Simulation summary

With PET-OMAD-S (machine-learned potential), we obtain for ScGaIn4P6 (Pmm2, no. 25) (remark: without LO-TO splitting) a top optical phonon of 361 cm-1.
With OFR2, we obtain for Ti2SiGe3 (C2, no. 5) a density of states within about 0.2 eV of the Fermi level of 0.353 states/eV per atom.
Calculations on PbBi2S4 (R-3m) (-2% biaxial strain in the (0001) plane) with r²SCAN+rVV10 yield a lattice constant a of 3.982 Å, a lattice constant c of 39.23 Å, a density of 6.965 g/cm³, a mean distance to the nearest neighbour of 2.808 Å, a shortest distance from S to its first shell of neighbours of 2.715 Å and a longest distance from S to its first shell of neighbours of 2.970 Å. When unstrained PbBi2S4 (galenobismutite, Pnma) is measured, the density is 7.136 g/cm³ (polycrystal).
With DFT-PBEsol, we obtain for cubic VCaO3 (Pm-3m, no. 221) (cell parameters taken from SrVO3) a density of states within about 0.2 eV of the Fermi level of 0.330 states/eV per atom and a spin polarisation near the Fermi level of 12.21 %.
Calculations on MoAs (Cmcm, no. 63) with DFT-HSE06 yield a density of states within about 0.4 eV of the Fermi level of 0.455 states/eV per atom.
With MACE-MPA-0 (machine-learned potential), we obtain for Ni5PdFe2 (Pbam, no. 55) a volume of 11.8 Å³/atom.
With BEEF-vdW, we obtain for Co4RuZr (F-43m, no. 216) (-2% (001) biaxial strain) a calculated band gap of 0.00 eV.
With DFT-PBEsol, we obtain for Co2PtGeSi2 (P4/mmm) (on the lattice of Co2NiGeSi2) a mean distance to the nearest neighbour of 2.374 Å and a mean distance from the Pt site to its 8 nearest neighbours of 2.578 Å.
Calculations on BaSb (Fm-3m, no. 225) with DFT-HSE06 yield a density of states within about 0.2 eV of the Fermi level of 1.307 states/eV per atom and a mean Fermi velocity of 4.604 10⁵ m/s.
Calculations on Cr5Hf3 (Cmmm, no. 65) with DFT-PBEsol (remark: doubtful) yield a density of 10.98 g/cm³, a mean distance to the nearest neighbour of 2.642 Å, a lattice constant a of 6.267 Å, a lattice constant b of 8.845 Å, a lattice constant c of 4.339 Å and a mean distance from the Hf site to its 8 nearest neighbours of 2.708 Å.
Calculations on NiIrGe2 (P21/c) (-0.75% biaxial strain in the (001) plane) with DFT-PBEsol yield a density of states within about 0.4 eV of the Fermi level of 0.332 states/eV per atom, an energy relative to the unstrained cell of 1.202 meV/atom and a mean in-plane stress, positive in tension of -1.748 GPa.
Calculations on Pt9MnHf2 (P4/mmm, no. 123) (AFM, alternating (110) planes) with DFT-HSE06 yield a density of states within about 0.4 eV of the Fermi level of 0.383 states/eV per atom and a largest spin moment on one atom of 4.445 μB.
Calculations on TeSe (P63mc, no. 186) with DFT-PBEsol yield a density of states within about 0.2 eV of the Fermi level of 0.402 states/eV per atom, a mean Fermi velocity of 3.207 10⁵ m/s and an energy relative to the P1 structure of 375.0 meV/atom.
With DFT-r2SCAN, we obtain for VCu3O4 (I-42m, no. 121) a volume of 11.5 Å³/atom.
Calculations on Nb (+5.4% shear deformation between [110] and [001]) with EAM (force field) yield an energy relative to the unstrained cell of 5.383 meV/atom and a shear stress of 1.906 GPa.
Calculations on InCuNi4 (F-43m, no. 216) with DFT-r2SCAN yield a lowest optical phonon at the zone centre (negative if imaginary) of 97.56 cm⁻¹.
With DFT-PBEsol, we obtain for PdSe2 (Pa-3) a lattice constant a of 6.151 Å, a density of 7.545 g/cm³ and a mean distance to the nearest neighbour of 2.489 Å. In the lab, PdSe2 (distorted pyrite-type orthorhombic, Pbca) shows a density of 6.77 g/cm³.
With DFT-r2SCAN, we obtain for Ru2TbGeC (Cmcm, no. 63) a density of states within about 0.2 eV of the Fermi level of 0.498 states/eV per atom, a spin polarisation near the Fermi level of -3.90 % and a largest spin moment on one atom of 5.990 μB.
Calculations on AuAgRb8Br6 (Immm, no. 71) with SG4 (remark: doubtful: it includes the strain energy of another functional's geometry) yield an energy of formation of -1.26 eV/atom.
With MS-PBEl, we obtain for RuAlTi2N4 (P-6m2, no. 187) an energy of formation of -0.59 eV/atom.
With DFT-PBEsol, we obtain for Ga2Nb2Fe (P4/mbm, no. 127) a volume of 15.3 Å³/atom.
With DFT-HSE06, we obtain for Zn4S2SeTe (Pm, no. 6) (-2.4% (001) biaxial strain) a mean electron mass of 0.19 m_e.
Calculations on VGe2 (P6222, no. 180) (+1% (0001) biaxial strain) with MACE-MPA-0 (machine-learned potential) yield an energy relative to the unstrained cell of 2.532 meV/atom and a mean in-plane stress, positive in tension of 2.699 GPa.
Calculations on Pt3Co (Cmmm, no. 65) with DFT-PBEsol yield a calculated band gap of 0.00 eV.
With BEEF-vdW, we obtain for La3BiSe2 (P-3m1) a volume of 31.7 Å³/atom.
With DFT-r2SCAN, we obtain for HgZn3MnZr (R3m, no. 160) (under uniaxial strain of +0.8% in the [0001] direction) a net moment of 0.33 μB/atom.
Calculations on Zr3TiAs4 (P3m1) with DFT-PBEsol yield a volume of 19.1 Å³/atom.
Calculations on SnPb5STeSe4 (Cm, no. 8) with MACE-MPA-0 (machine-learned potential) yield an energy of formation of -0.51 eV/atom.
Calculations on BaSbAs2 (C2/m, no. 12) (+6.75% shear deformation between [010] and [100]) with MS-B86bl yield a calculated band gap of 0.00 eV.
Calculations on Fe3W2As (P63/mmc, no. 194) with DFT-PBEsol yield a net moment of 0.56 μB/atom.
Calculations on Tl12Mn (Im-3, no. 204) with DFT (LDA) yield a net moment of 0.31 μB/atom.
Calculations on Sn3Ga5 (P4/mmm, no. 123) with DFT-PBEsol (remark: without LO-TO splitting) yield a top optical phonon of 134 cm-1.